Computed values

LAK on r2SCAN geometries predicts that an O atom (bonded to 2 In and 1 Ga; to 3 In and 1 Ga without the defect; 3.24 Å from the defect) at an O vacancy holding one H (charge -1; as H on metal; the missing O was bonded to 2 In, 1 Ga and 1 Zn; nearest metals Zn at 2.1 Å, Ga at 2.2 Å, In at 2.6 Å, Ga at 3.2 Å and In at 3.2 Å) in low-density non-crystalline InGaZnO₄ (mass density 4.75 g/cm³) (remark: such values missed their lab check; a learned potential made the glass; it may ionize in a larger cell; metals trap two of the electrons, and in HSE06 such forms are almost never as stable as charge +1; includes a lasting rearrangement of the glass) has a ¹⁷O NMR quadrupolar coupling parameter C_Q of 2.03 MHz.